Crystal & Space group & System & Method & Remark & Result \\
\hline
Al-substituted m-phase ZrO2 (P21/c) with an Al cation fraction of 12.5% and a compensating O-vacancy fraction of 3.12% & - & εxx = εyy = +2% referred to the polar phase's (001) plane, this phase's own lowest-energy orientation, one SQS realization, Zr28Al4O62 & r²SCAN+rVV10 & - & V/N_cation 34.40 Å^3; mean of the two in-plane normal stresses (positive in tension) 0.7 GPa \\
Si4O5N2 glass & - & reaction Si-O + HBr → Si-Br + H-O of one molecule with one Si-O bond, one bond selected for low TS and product energies, r = 1.64 Å, CN(attacked Si) = 3 O + 1 N, CN(leaving O) = 2 Si, angle at the leaving atom 94° & PBE0-D3(BJ) on r²SCAN+rVV10 geometries & not checked against measurements; a learned potential made the glass & E(pre-reaction complex) − E(empty glass) − E(free molecule) -0.46 eV \\
elemental silicon-I & - & complex of tellurium at a substitutional site and tellurium at a substitutional site, total magnetization (μB): 1 for q = +1, 0 for q = 0 & HISS & depends on the cell's size; such values missed their lab check & spectral width of the emission at T = 0 K (e⁻ capture, initial q = +1) 0.03 eV; PL FWHM (0 K, hole capture, initial charge 0) 0.03 eV \\
an O vacancy near the interface of amorphous ZrO2 on amorphous SiO2 & - & 4.1 Å into the amorphous SiO2 from interface 2, at a site bonded to 2 Si & r2SCAN & one site in one model; shallow levels aren't counted & lowest-formation-energy charge state with the Fermi level at the valence band edge of amorphous ZrO2 2 e; thermodynamically stable charge state for EF at the a-ZrO2 CBM 0.00 e \\
Mg-Zr co-doped h-BN-like AlN (8.33% Mg, 8.33% Zr of cation sites), constrained to be planar & - & film constrained in plane to the (0001) net of the wurtzite phase, equibiaxial strain +3%, alloy modeled by one Al40Mg4Zr4N48 SQS & r2SCAN & not checked against measurements & lattice parameter a 3.273 angstrom; cell parameter c 4.350 angstrom \\
2H-molybdenum(IV) selenide & - & lithium incorporated on the molybdenum sublattice & r²SCAN+rVV10 & - & nearest-neighbour distance dNN of Li (neighbour: Se), charge +1 2.54 angstrom; Li dopant offset from the lattice site at q = +1 0.15 angstrom; nearest-neighbour distance dNN of Li (neighbour: Se), charge -1 2.56 angstrom; Li dopant offset from the lattice site at q = -1 0.07 angstrom \\
amorphous In-Ga oxide (In:Ga = 1:1) & - & O atom (bonded to 1 In and 3 Ga; 2.91 Å from the defect) at interstitial H (charge -1; as a hydroxyl; nearest metals Ga at 2.3 Å, In at 2.6 Å, In at 2.7 Å, Ga at 2.7 Å and Ga at 2.7 Å) & r2SCAN & such values missed their lab check; a learned potential made the glass; metals trap two of the electrons, and in HSE06 such forms are almost never as stable as charge +1; includes a lasting rearrangement of the glass & ¹⁷O C_Q 2.55 MHz; EFG asymmetry parameter η 0.86 \\
tungsten silicide & #139 & rhenium incorporated on the tungsten sublattice, chemical potentials bounded by the elemental phases or spontaneous vacancy formation, competing compounds not considered & PBEsol on r²SCAN geometries & not checked against measurements; may not be converged with the cell's size & Re impurity formation energy in the W-rich limit, referenced to bulk Re 0.11 eV; Re impurity formation energy in the Si-rich limit, referenced to bulk Re -1.23 eV \\
(0001)-oriented β-Si3N4 capped with F and NH at respective areal densities of 6.0 and 6.0 per nm² & - & etch step (*N)2SiF2 + H2O(g) → (*N)SiF2(OH) + *NH (H2O breaking the Si-N back bond; once the site has reacted with 1 HF; the site also has a dative bond to *NH2), in-plane cell area of 1.50 nm² & r²SCAN+rVV10 & charges from the smooth valence density & atoms-in-molecules charge on the reacting nitrogen atom in the transition structure -2.18 e; atoms-in-molecules charge on the reacting silicon atom in the transition structure 3.19 e; atoms-in-molecules charge on the reacting oxygen atom in the transition structure -1.41 e; atoms-in-molecules charge on the reacting hydrogen atom in the transition structure 0.62 e \\
beta-Ga2O3 & C2/m & S on O's site next to a vacancy of O, on the O site with 3 Ga neighbours at a mean 1.91 Å and the O site with 4 Ga neighbours at a mean 2.01 Å, net spin 1 μB at charge +3 and 0 μB at charge +2 & HSE06 & one charge is never the lowest (negative U); the same atoms are lower as another defect; the pair isn't bound at some charges; from an extrapolated curve; such barriers missed their lab check, and real ones can be far lower & Eb,n (classical, CC diagram, q = +3 before capture) 0.88 eV \\
Si vacancy near the interface of nitrided SiO2 on Si(110) & - & 8.4 Å into Si from interface 1, 4-fold Si-coordinated site & HSE06 & one site in one model; shallow levels aren't counted & preferred charge state for a Fermi level at the Si valence-band edge 1 e; most stable charge state for a Fermi level at the Si conduction-band edge -2 e \\
reaction Ti(CH3CH(CH3)O)4* → Ti(CH3CH(CH3)O)3(CH3C(CH3)O)* + H* on Si-terminated C54-TiSi2(111) & - & - & RPBE//rev-vdW-DF2 & this method puts whole depositions too far uphill & ΔE of reaction with adsorbates at infinite separation 1.01 eV \\
HfZrO4 & Pc & Al on Hf's site next to W on Hf's site, polar orthorhombic phase, Hf and Zr in alternate (001) planes, charge -2, spin 3/2, about C1 symmetry, nucleus: Hf with 7 O at 2.03 to 2.27 Å, 3.41 Å from the atom with the most spin & PBEsol on HSE06 geometries & - & integrated spin magnetization in the atom's Voronoi volume 0.013 electrons \\
amorphous InGaZnO4 with 6.9 OH per nm² & - & band of the antisymmetric Si-Cl stretch of Cl bonded to Si (3 modes per cell) at the reacting site before the step O-H* + O-Si(SiCl3)Cl2* → (O)2Si(SiCl3)Cl* + HCl (earlier: Si2Cl6 binds at O-H and loses Cl as HCl; SiCl3 = trichlorosilyl), 1.2 nm² cell & rev-vdW-DF2 & not checked against measurements; one small patch, and a learned potential made the glass & infrared intensity I⊥ (per cell, field perpendicular to the surface plane) 100 km/mol \\
fluorinated α-Al2O3 (0001) surface with an F coverage of 10.2 nm⁻² & - & reaction Al* + 3 F* + 3 CF3COOH(g) → Al vacancy + Al(CF3COO)3(g) + 3 HF(g) at a top Al atom (originally bonded to 3 F and 3 O), reconstructed surface, 1.37 nm² cell & ωB97M-V//r²SCAN+rVV10 & r2SCAN+rVV10 missed its lab check on which materials etch; the surface has many rebuilt forms, and lower ones may exist & net reaction energy per atom removed 4.61 eV \\
amorphous In-Ga-Zn-O (In:Ga:Zn = 2:1:1) & - & Zn atom (bonded to 5 O and 1 H; to 5 O without the defect; 2.12 Å from the defect) at an O vacancy with one H 2.1 Å away (charge -1; as H on metal; the missing O was bonded to 2 Ga and 1 Zn; the metals nearest to the vacant site are Ga at 1.6 Å, Zn at 1.9 Å, Ga at 1.9 Å, Ga at 2.7 Å and Zn at 3.4 Å) & r2SCAN & not checked against measurements; a learned potential made the glass; it may ionize in a larger cell; metals trap two of the electrons, and in HSE06 such forms are almost never as stable as charge +1; without the cell's charged background, about 0.2 eV higher per unit of positive charge; with the core hole its sign may differ & initial-state chemical shift of the Zn 1s binding energy from its mean in the defect-free film -0.01 eV; initial-state Zn 1s core-level shift (CLS) from the same atom's binding energy in the pristine structure -0.16 eV \\
gaseous In(NH2)(NHtBu)2 & - & name: amidobis(tert-butylamido)indium & ωB97M-V without VV10//ωB97X-D3(BJ) & - & μ 0.70 D \\
reaction HI* → H* + I* on Ru(0001) precovered with 0.6 cymene per nm² & - & 1.59 nm² cell, cymene: p-cymene & r²SCAN+rVV10//rev-vdW-DF2 & the same calculation in rev-vdW-DF2 missed its lab check on clean surfaces' barriers; an adsorbed state may be short-lived; the path may rise further; only an estimate, as no saddle converged & energy barrier for the surface reaction from the adsorbed initial state 0.29 eV \\
m-zirconium(IV) oxide & - & vanadium incorporated on the zirconium sublattice, charge +2, spin 1/2, about C1 symmetry, nucleus: O with 3 Zr at 2.15 to 2.22 Å and 1 O at 2.42 Å, with the most spin & r²SCAN on HSE06 geometries & a lower, rearranged state exists; in a test radical the isotropic part was over 25% off the all-electron value & ¹⁷O A_iso -89.2 MHz; electron–nuclear dipolar coupling constant T for ¹⁷O (A∥ = A_iso + 2T) -109 MHz \\
bare Ir(111) surface & - & surface Ir atom (bonded to 9 Ir, and to C of the adsorbate; 0.1 Å above the adsorbate-free surface's top heavy atom) beside the adsorbed product of the step OMe* → O* + CH3* (earlier: OMe is adsorbed alone), 0.98 nm⁻² coverage & r²SCAN ΔSCF on r²SCAN+rVV10 geometries & the product may have lower forms & BE(Ir 4f7/2) relative to the Fermi edge with single-line experimental calibration 60.43 eV; Ir 4f7/2 core-level shift with respect to the substrate line -0.38 eV; initial-state term of ΔEB(Ir 4f7/2) relative to the substrate line -0.48 eV; relaxation contribution to the Ir 4f7/2 chemical shift with respect to the substrate peak 0.10 eV \\
polar orthorhombic (Pca21) HfO2 with Nd on 6.25% of the cation sites and compensating vacancies on 1.56% of the O sites & - & Hf30Nd2O63 SQS (one configuration), (111) film strained biaxially by +2%, collective polarization reversal, o-t-o path & PBEsol & not checked against measurements; the tetragonal structure is no minimum here, so the path may pass by others & ΔEsw (switching barrier) 54.2 meV per formula unit; reaction energy of polarization switching, E_final − E_initial, without dopant rearrangement 24.6 meV per formula unit; switched charge density along c divided by two (Ps) 43.6 μC/cm2 \\
4H-carborundum & - & complex of a carbon interstitial and sulfur incorporated on the carbon sublattice, C_h site, net magnetic moment 1 μB at q = +1 and 0 μB at q = 0, not the lowest-energy form but a metastable one at q = 0 & HSE06 & such values missed their lab check & spectral width of the emission at T = 0 K (e⁻ capture, initial q = +1) 0.31 eV; PL FWHM (0 K, hole capture, initial charge 0) 0.38 eV \\
the reaction Ru(C6H6)(chd)* → Ru(cyclo[CCHCHCHCHCH])(chd)* + H* on Al-terminated RuAl(100) precovered with 16.1 H per nm² & - & 1.61 nm² cell, chd: 1,3-cyclohexadiene & harmonic transition-state theory on rev-vdW-DF2 & this method missed its lab check on clean surfaces' barriers; the barrier may be too high, as the path starts above the reactants' lowest state; may be too fast, as any rise to the separated fragments isn't counted & log10(kf/s⁻¹) at 200 °C -1.5; log10(kf/s⁻¹) at 300 °C 1.1; log10(kf/s⁻¹) at 400 °C 2.9 \\
bare Ge(100) p(2×2) surface with tilted dimers & - & surface Ge atom (bonded to 3 Ge, and to F of the adsorbate; 0.6 Å below the adsorbate-free surface's top heavy atom) beside reacted SF4 (split into F2S (on Ge) and 2 × F (on Ge)), 0.78 nm⁻² coverage & HSE06 ΔSCF on r²SCAN+rVV10 geometries & its lab check passed, but had no case like this; a 3p hole stands in for the 3d one; other products may be lower & Ge 3d5/2 core ionization energy (relative to the vacuum level of the surface with no adsorbate, calibrated using one experimental peak) 34.65 eV; Ge 3d5/2 core-level shift with respect to the substrate line 0.83 eV \\